Formula; Symmetry; Theory; K_0 [GPa]
Nb2HfC2; Immm, no. 71; r²SCAN+rVV10; 219
Fe3CrB2; Fmm2, no. 42; DFT-r2SCAN; 235